First-principles data

When orthorhombic C10H8CdN6S2 (space group Cmce) is calculated with r²SCAN+rVV10, the exfoliation energy is 20.6 meV/Å², the exfoliation energy is 33 meV/atom, the layer ionisation energy is 5.08 eV and the layer electron affinity is 2.86 eV.

When rhombohedral CaMgPBr (space group R-3m) is calculated with r²SCAN+rVV10, the exfoliation energy is 11.7 meV/Å², the exfoliation energy is 23 meV/atom, the layer ionisation energy is 6.16 eV and the layer electron affinity is 3.71 eV.

When monoclinic CaBiBS4 (space group C2/m) is calculated with r²SCAN+rVV10, the exfoliation energy is 22.8 meV/Å², the exfoliation energy is 65 meV/atom and the layer ionisation energy is 6.35 eV.

When tetragonal tin(II) oxide (SnO) (space group P4/nmm) is calculated with r²SCAN+rVV10, the exfoliation energy is 30.5 meV/Å², the exfoliation energy is 110 meV/atom and the layer ionisation energy is 5.85 eV.

We ran r²SCAN+rVV10 on NiPdTaTe3 (space group P21/m) and found that its exfoliation energy is 22.6 meV/Å², its exfoliation energy is 77 meV/atom, its layer states at Fermi level is 0.26 per eV per atom, its layer work function is 4.70 eV and its layer thickness between outermost nuclei is 3.99 Å.

When rhombohedral copper platinum oxide CuPt3O8 (space group R-3m) is calculated with r²SCAN+rVV10, the exfoliation energy is 26.3 meV/Å², the exfoliation energy is 72 meV/atom, the exfoliation energy from a better stacking is 27.8 meV/Å² and the layer work function is 7.50 eV.

We ran r²SCAN+rVV10 on rhombohedral ScPSe3 (space group R-3) and found that its exfoliation energy is 17.8 meV/Å², its exfoliation energy is 65 meV/atom, its layer states at Fermi level is 0.44 per eV per atom, its layer work function is 4.29 eV and its layer thickness between outermost nuclei is 3.35 Å.

When orthorhombic thulium telluride Tm2Te5 (space group Cmcm) is calculated with r²SCAN+rVV10 (remark: 4f levels left out), the exfoliation energy is 23.7 meV/Å², the exfoliation energy is 32 meV/atom, the layer states at Fermi level is 0.15 per eV per atom, the layer work function is 4.85 eV and the layer thickness between outermost nuclei is 17.75 Å.

We ran r²SCAN+rVV10 on orthorhombic palladium(II) iodate (Pd(IO3)2) (space group Pbca) and found that its exfoliation energy is 49.5 meV/Å², its exfoliation energy is 96 meV/atom and its layer ionisation energy is 5.85 eV.

When monoclinic tantalum tungsten selenide Ta2WSe6 (space group C2/m) is calculated with r²SCAN+rVV10, the exfoliation energy is 23.0 meV/Å², the exfoliation energy is 78 meV/atom, the exfoliation energy from a better stacking is 24.0 meV/Å², the layer work function is 5.28 eV and the layer thickness between outermost nuclei is 3.58 Å.

We ran r²SCAN+rVV10 on SnTeSe4 (space group P2/m) and found that its exfoliation energy is 17.5 meV/Å², its exfoliation energy is 76 meV/atom and its exfoliation energy from a better stacking is 18.3 meV/Å².

We ran r²SCAN+U+rVV10 on triclinic beryllium indium vanadium fluoride BeInVF6 (space group P1) and found that its exfoliation energy is 15.8 meV/Å², its exfoliation energy is 40 meV/atom, its exfoliation energy without relaxing the layer is 25.4 meV/Å² and its layer step in vacuum level is 1.39 eV.

When monoclinic AuTeI (space group P21/c) is calculated with r²SCAN+rVV10, the exfoliation energy is 16.5 meV/Å², the exfoliation energy is 77 meV/atom and the layer ionisation energy is 6.12 eV.

We ran r²SCAN+rVV10 on Ca2IBr3 (space group P-3m1) and found that its exfoliation energy is 9.4 meV/Å², its exfoliation energy is 50 meV/atom, its layer ionisation energy is 7.49 eV and its layer electron affinity is 2.60 eV.

We ran r²SCAN+rVV10 on Ce(SO4)2·4H2O (space group Fddd) and found that its exfoliation energy is 48.9 meV/Å², its exfoliation energy is 71 meV/atom, its exfoliation energy without relaxing the layer is 60.5 meV/Å² and its layer ionisation energy is 7.29 eV.

When monoclinic InVTe2O8 (space group P21/c) is calculated with r²SCAN+rVV10, the exfoliation energy is 34.4 meV/Å², the exfoliation energy is 66 meV/atom and the layer ionisation energy is 7.56 eV.